DFT results

1. OH-terminated amorphous SiO2 (4.1 OH nm⁻²), reaction C6H15OSi* + H* → C6H16OSi at a full inhibitor layer of butyl(dimethylamino)dimethylsilane (bound by SiMe2(nBu)(NMe2) + H* → SiC6H15* + C2H7N; 2.1 per nm²), 1.45 nm² surface unit cell: transition-state theory on rev-vdW-DF2//r2SCAN+rVV10 (remark: r2SCAN+rVV10 missed its lab check on layers' densities and losses; a higher saddle may lie on the way; an unconfirmed saddle; one patch of a glass that a learned potential made; the saddle covers only part of the step; the slab has a lower form; with estimated vibrations) log10 of the net rate per site in s⁻¹ at 150 °C, for this reaction in the absence of competing ones -11.2, log10 of the net rate per site in s⁻¹ at 250 °C, for this reaction in the absence of competing ones -5.3, log10 of the net rate per site in s⁻¹ at 350 °C, for this reaction in the absence of competing ones -1.9, log10 of the net rate per site in s⁻¹ at 450 °C, for this reaction in the absence of competing ones 0.3
2. bare Mo(110), reaction HfCl4 → HfCl3* + Cl* at a full inhibitor layer of acetic acid (bound by AcOH → C2H3O* + O* + ½ H2; 3.9 per nm²), less one molecule per cell,, 1.54 nm² cell, gas at 10 Pa: transition-state theory on optB88-vdW//r2SCAN+rVV10 (remark: not checked against measurements; from a constrained structure, not a true saddle; the product can fall back, so it assumes a further step that takes 1 s; with estimated vibrations) log10 of the net rate per site in s⁻¹ at 150 °C, for this reaction in the absence of competing ones 2.6, log10 of the net rate per site in s⁻¹ at 250 °C, for this reaction in the absence of competing ones 2.1, log10 of the net rate per site in s⁻¹ at 350 °C, for this reaction in the absence of competing ones 1.8
3. clean (110) facet of W, reaction Mo(CO)6 → Mo(CO)5* + CO* at a full inhibitor layer of benzaldehyde (bound by benzaldehyde → C7H5O* + ½ H2; 2.0 per nm²), less one molecule per cell,, A = 1.48 nm², P = 10 Pa: transition-state theory on optB88-vdW//r2SCAN+rVV10 (remark: not checked against measurements; from a constrained structure, not a true saddle; with estimated vibrations) log10 of the net rate per site in s⁻¹ at 150 °C, for this reaction in the absence of competing ones 4.2, log10 of the net rate per site in s⁻¹ at 250 °C, for this reaction in the absence of competing ones 4.0, log10 of the net rate per site in s⁻¹ at 350 °C, for this reaction in the absence of competing ones 3.7
4. clean (0001) facet of Ru, reaction Ru(EtCp)2 → C14H17Ru* + H* (by C-H scission; Ru(EtCp)2 = bis(ethylcyclopentadienyl)ruthenium) at a full inhibitor layer of 1-hexyne (bound by BuCCH → C6H9* + ½ H2; 6.3 per nm²), A = 1.57 nm², P = 10 Pa: transition-state theory on r2SCAN+rVV10 (remark: not checked against measurements; a surface atom is drawn up, over an unknown barrier; from a constrained structure, not a true saddle; the final products' energy is unknown; with estimated vibrations) log10 of the net rate per site in s⁻¹ at 150 °C, for this reaction in the absence of competing ones -58.4, log10 of the net rate per site in s⁻¹ at 250 °C, for this reaction in the absence of competing ones -47.5, log10 of the net rate per site in s⁻¹ at 350 °C, for this reaction in the absence of competing ones -40.1
5. bare Cu(111), reaction SiH2I2 → SiHI2* + H* at a full inhibitor layer of aniline (bound by aniline → C6H6N* + ½ H2; 5.4 per nm²), less one molecule per cell,, 1.48 nm² cell, gas at 10 Pa: transition-state theory on r2SCAN+rVV10 (remark: not checked against measurements; assumes that the H is carried off; from a constrained structure, not a true saddle; the top may be a constrained point on the way into the layer; with estimated vibrations) log10 of the net rate per site in s⁻¹ at 250 °C, for this reaction in the absence of competing ones -3.2, log10 of the net rate per site in s⁻¹ at 400 °C, for this reaction in the absence of competing ones -2.7, log10 of the net rate per site in s⁻¹ at 550 °C, for this reaction in the absence of competing ones -2.3
6. H-terminated Si(100)-(2×1), one H per surface dimer atom, reaction Si-H* + MoO2Br2 → Si-(MoO2Br2·H)*, A = 1.18 nm², P = 10 Pa: transition-state theory on rev-vdW-DF2//r2SCAN+rVV10 (remark: this method missed its lab check on sticking probabilities; the product can fall back, so it assumes a further step that takes 1 s; with estimated vibrations) log10 of the net rate per site in s⁻¹ at 150 °C, for this reaction in the absence of competing ones -7.8, log10 of the net rate per site in s⁻¹ at 250 °C, for this reaction in the absence of competing ones -9.0, log10 of the net rate per site in s⁻¹ at 350 °C, for this reaction in the absence of competing ones -9.7, log10 of the net rate per site in s⁻¹ at 450 °C, for this reaction in the absence of competing ones -10.3
7. a-Si3N4 slab terminated by NH2 (4.3 nm⁻²) and NH (4.3 nm⁻²), reaction [C5H9O2]* + Ru(EtCp)2 → EtCp* + [C5H9O2]Ru(EtCp) (Ru(EtCp)2 = bis(ethylcyclopentadienyl)ruthenium) at a full inhibitor layer of pivalic acid (bound by tBuCOOH + NH2* → C5H9O2* + NH3; 3.4 per nm²), A = 1.16 nm², P = 10 Pa: transition-state theory on ωB97M-V//r2SCAN+rVV10 (remark: not checked against measurements; from a constrained structure, not a true saddle; its edge-sharing tetrahedra may be unusually reactive; one patch of a glass that a learned potential made; other bonds change too; the final products' energy is unknown; the slab has a lower form; with estimated vibrations) log10 of the net rate per site in s⁻¹ at 150 °C, for this reaction in the absence of competing ones -105.3, log10 of the net rate per site in s⁻¹ at 250 °C, for this reaction in the absence of competing ones -85.5, log10 of the net rate per site in s⁻¹ at 350 °C, for this reaction in the absence of competing ones -72.0
8. OH-terminated amorphous Al2O3 (7.2 OH nm⁻²), reaction Ru(tmm)(CO)3 → Ru(tmm)(CO)2* + CO (Ru(tmm)(CO)3 = tricarbonyl(trimethylenemethane)ruthenium) at a full inhibitor layer of (dimethylamino)trimethylsilane (bound by SiMe3(NMe2) + H* → SiC3H9* + C2H7N; 2.7 per nm²), less one molecule per cell,, A = 1.11 nm², P = 10 Pa: transition-state theory on rev-vdW-DF2//r2SCAN+rVV10 (remark: not checked against measurements; one patch of a glass that a learned potential made; the slab has a lower form; with estimated vibrations) log10 of the net rate per site in s⁻¹ at 150 °C, for this reaction in the absence of competing ones -15.7, log10 of the net rate per site in s⁻¹ at 250 °C, for this reaction in the absence of competing ones -12.8, log10 of the net rate per site in s⁻¹ at 350 °C, for this reaction in the absence of competing ones -10.8